isolated neutral Zn–Sn atom pair, head-on approach along the lowest potential curve found, at the stated c.m. energy by scalar-relativistic Hartree-Fock (remark: not checked against measurements) => minimum approach distance at an energy of 1 eV 2.184 angstrom, minimum approach distance at an energy of 3 eV 1.962 angstrom, minimum approach distance at an energy of 10 eV 1.669 angstrom, minimum approach distance at an energy of 30 eV 1.394 angstrom, minimum approach distance at an energy of 100 eV 1.116 angstrom, minimum approach distance at an energy of 300 eV 0.882 angstrom
Mo (space group Im-3m), Ti on Mo's site at the top of the slip by 1/2[1-11] on (110) by r2SCAN => Bader charge of Ti at the site nearest the fault plane 1.17 e, shortest interatomic distance from Ti at the site adjacent to the fault plane (closest site) 2.74 angstrom, Bader charge of Ti far from the fault 1.20 e, shortest interatomic distance to Ti at a site far from the fault 2.742 angstrom, defect relaxation volume away from the fault, in the bulk-like region -0.2 Å³
aqueous conversion of [SnF(OH)2]⁻ (trigonal pyramidal, singlet) to [SnF(OH)2(H2O)]⁻ (seesaw, singlet), liquid water as the balancing species by ωB97M-V/SMD//B3LYP-D4 with 12 explicit outer waters and a learned potential's vibrations (remark: not checked against measurements; unsure by about 10 kJ/mol) => change in standard Gibbs free energy at 25 °C 17.0 kJ mol⁻¹
zinc-blende GeSi (space group F-43m), Ca substitutional on Si (Ca_Si), chemically ordered cell, 1E20 defects/cc, each of charge -2, Ca relaxes away from the substitutional site, carrier scattering of phonons omitted by r²SCAN + T-matrix and Boltzmann transport (remark: this method missed its lab check on dopants that give free carriers; the real, disordered material conducts heat much less well) => mean phonon-defect scattering rate τ⁻¹ at a frequency of 0.5 THz 0.074 ns⁻¹, mean phonon-defect scattering rate τ⁻¹ at a frequency of 1 THz 1.5 ns⁻¹, mean phonon-defect scattering rate τ⁻¹ at a frequency of 1.5 THz 22 ns⁻¹, mean phonon-defect scattering rate τ⁻¹ at a frequency of 2 THz 140 ns⁻¹, mean phonon-defect scattering rate τ⁻¹ at a frequency of 3 THz 130 ns⁻¹, mean phonon-defect scattering rate τ⁻¹ at a frequency of 4 THz 99 ns⁻¹
amorphous SiO2 with 4.1 OH per 100 Å² of surface, reaction O-H* + Ru(EtCp)2 → O-Ru(EtCp)* + EtCpH (Ru(EtCp)2 = bis(ethylcyclopentadienyl)ruthenium) at a full inhibitor layer of butyl(dimethylamino)dimethylsilane (bound by SiMe2(nBu)(NMe2) + H* → SiC6H15* + C2H7N; 2.1 per nm²), in-plane cell area 1.45 nm² by r²SCAN+rVV10 (remark: not checked against measurements; one patch of a glass that a learned potential made; the slab has a lower form) => reaction energy from the separated reactants to the adsorbed products 1.39 eV
amorphous In-Ga-Zn oxide (In:Ga:Zn = 1:1:2), Zn atom (neighbours O at 1.98, 1.98, 2.00 and 2.27 Å; nearest metal Ga at 2.83 Å; 2.04 Å from the defect) at an O vacancy (charge +1; the missing O was bonded to 1 In and 2 Zn; nearest metals Zn at 2.0 Å, Zn at 2.3 Å, In at 2.3 Å, Ga at 3.3 Å and Ga at 3.5 Å) by LAK on r²SCAN geometries (remark: not checked against measurements; a learned potential made the glass; it may ionize in a larger cell; the isotropic part lacks core polarization; this form is never the stable one in HSE06) => zinc-67 isotropic hyperfine constant 57.6 MHz, smallest-magnitude principal component of the zinc-67 hyperfine interaction 55.6 MHz, intermediate-magnitude principal value of the ⁶⁷Zn hyperfine tensor 56.6 MHz, largest-magnitude principal component of the zinc-67 hyperfine interaction 60.7 MHz
wurtzite GaN with silicon substituted on 18.8% of cation sites and a compensating cation-vacancy concentration of 6.25% of cation sites, no applied stress, one SQS realization with cell contents Ga36Si9N48 by LDA (remark: not checked against measurements) => static relative permittivity εr normal to c at constant strain 9.63, low-frequency dielectric constant for E ∥ c, clamped cell 10.71
fluorinated monoclinic ZrO2(-111), with 18.0 F per nm², reaction Zr* + 4 F* + CH3OH(g) → Zr vacancy + ZrF3(OCH3)(g) + HF(g) at a top Zr atom (originally bonded to already come out onto the surface, 6.4 Å from its site, and has 6 F), in a rebuilt form of the surface, 1.33 nm² cell by RPBE//r²SCAN+rVV10 (remark: r2SCAN+rVV10 missed its lab check on which materials etch; the surface has many rebuilt forms, and lower ones may exist; the surface is metastable, as it has a lower form) => ΔE_overall per atom removed 1.32 eV